Simulation summary

CaAgInF6 [P42nm], holes by r2SCAN + spin-orbit coupling (remark: The holes are so heavy that they may hop rather than move in bands, which the calculation assumes) → Seebeck coefficient at 300 K and a carrier concentration of 1e+18 cm⁻³ 811 μV/K, Seebeck coefficient at 300 K and a carrier concentration of 1e+19 cm⁻³ 612 μV/K, Seebeck coefficient at 300 K and a carrier concentration of 1e+20 cm⁻³ 413 μV/K, Seebeck coefficient at 300 K and a carrier concentration of 1e+21 cm⁻³ 210 μV/K
Ca2CoAl4Ge2 [I4/mmm] by r²SCAN → (1/ρ)(dρ/dT) at 300 K 0.40 % per K, electrical resistivity at 77 K 3.5 μΩ-cm, lowest 8 nm nanowire resistivity among the three axes at 300 K 40 μΩ-cm, current-weighted MFP at 300 K 9.8 nm, transport relaxation time τ_tr (Drude model, 300 K) 16 fs, electronic part of the thermal conductivity at 300 K derived from the electrical resistivity via the W–F law 22 W/mK
Sr2CoTaO6 [Fm-3m] by r2SCAN+U → Sr root mean square displacement (1D RMSD) at 0 K 0.039 Å, Co root mean square displacement (1D RMSD) at 0 K 0.032 Å, Ta root mean square displacement (1D RMSD) at 0 K 0.025 Å, O root mean square displacement (1D RMSD) at 0 K 0.057 Å
Y4AgBiS8 [R3m] by r2SCAN+rVV10 (remark: without LO-TO splitting) → highest-frequency Γ mode without LO–TO splitting 347 1/cm